Simulation summary

- N₂ on the bare copper (111) surface, molecularly adsorbed at 1.14 per nm²: r²SCAN+rVV10 d_min(N_ads-Cu_surf) 1.97 Å, maximum adsorption-induced N–N bond length change 0.009 Å
- conversion of adsorbed MoO(OH)I₂ and adsorbed hydrogen into adsorbed MoOI₂ and adsorbed H₂O on Mo(110): harmonic transition-state theory on rev-vdW-DF2 (remark: this method missed its lab check on barriers; only an estimate, as no saddle converged; further bonds break past the saddle) log10 k_fwd (s⁻¹ per site, unit coverages) at 200 °C -2.2, log10 k_fwd (s⁻¹ per site, unit coverages) at 300 °C 0.5, log10 k_fwd (s⁻¹ per site, unit coverages) at 400 °C 2.4, log10 of the site-normalized backward rate constant in s⁻¹ at unit coverages, 300 °C 10.6
- clean AlN(101̄0) slab, C atom (in C3H9Si; bonded to 3 H and Si, and to Al of the surface) of the adsorbed product of the step SiMe3(NMe2) → SiMe3* + NMe2*, 1.08 nm⁻² coverage: r²SCAN ΔSCF on r²SCAN+rVV10 geometries (remark: its lab check passed, but had no case like this; the product may have lower forms) C 1s XPS binding energy referred to the vacuum level of the surface before adsorption and calibrated to a single measured peak 289.70 eV
- α-cristobalite SiO2(101) with 4.9 single silanols per nm², C atom (in C3H7Cl3MoO; bonded to 3 H and C; one of 2 alike) of the adsorbed product of the step O-MoCl4* + iPrOH → O-MoCl3(OiPr)* + HCl (earlier: MoCl5 binds at O-H and loses Cl as HCl), coverage 0.61 per nm²: r²SCAN on r²SCAN+rVV10 geometries (remark: the product may have lower forms) ground-state Bader charge of C -0.05 e, q_Bader(C) with the core hole (hole charge included) -1.09 e, adsorbate Bader electron gain in the core-hole state (overstates charge transfer) 0.11